Computed values

- amorphous Hf0.6Zr0.4O2 on monolayer MoS2: dielectric-dependent PBE0 (remark: a learned potential made the glass; this method failed its lab check) theoretical insulator bandgap Eg 5.797 eV
- a-Tb0.8Mg0.2O1.4–gallium nitride interface: dielectric-dependent PBE0 (remark: a learned potential made the glass; 4f levels left out) theoretical insulator bandgap Eg 5.451 eV